First-principles data

Formula  Functional  R(Ti-Br), central atom-ligand [Å]  R(Ti-O), central atom-ligand [Å]  Intrinsic atomic orbital (IAO) charge of the central Ti atom [e]  net Bader charge on the Ti center [e]
gaseous TiBr(OMe)3  PBE0-D3(BJ)  2.396  1.766  1.40  2.23